Calculated properties

| compound | system | method | remark | result |
|---|---|---|---|---|
| amorphous La2O3 | reaction La-O + H2 → La-H + H-O of one molecule with one La-O bond, at one 2.39 Å bond picked for a low transition state and for a low product, with the attacked La bonded to 6 O, and the leaving O to 3 La at angles of 105° and 106° to the bond, at the transition state | r2SCAN+rVV10 | a learned potential made the glass; the attacked bond doesn't fully break | Bader charge on La at the site of attack 2.09 e; Bader charge q(O) of the leaving atom -1.32 e; Bader charge on the attacking H atom of the molecule -0.41 e; Bader charge on the transferred H atom 0.30 e |
| vitreous LaAlO3 | reaction La-O + CH3OH → La-OCH3 + H-O of one molecule with one La-O bond, one representative 2.68 Å La–O bond, attacked La bonded to 6 O, leaving O bonded to 1 Al and 3 La at 92°, 100° and 141° to the bond, molecule beside it, before reaction | r2SCAN+rVV10 | a learned potential made the glass; other bonds change too | Bader charge on La at the site of attack 2.18 e; Bader charge q(O) of the leaving atom -1.50 e; partial charge (Bader) on the molecule's O -1.26 e; Bader charge on the transferred H atom 0.63 e |
| vitreous La2Hf2O7 | reaction La-O + NH3 → La-NH2 + H-O of one molecule with one La-O bond, at one 2.43 Å bond picked for a low transition state, with the attacked La bonded to 5 O, and the leaving O to 1 Hf and 2 La at angles of 118° and 129° to the bond, at the transition state | r2SCAN+rVV10 | a learned potential made the glass; other bonds change too; the attacked bond doesn't fully break | Bader charge on La at the site of attack 2.13 e; Bader charge q(O) of the leaving atom -1.33 e; partial charge (Bader) on the molecule's N -1.39 e; Bader charge on the transferred H atom 0.55 e |